First-principles data

SrMg5Al2 (Immm) by r²SCAN → magnitude of the Al quadrupole coupling constant 0.846 MHz, Al NQR frequency ν_NQR (highest line) 0.233 MHz